Calculated properties

K4Ce3ScS8 (No. 166) was studied in r2SCAN+rVV10, where its net magnetization equals 0.1 μ_B/atom.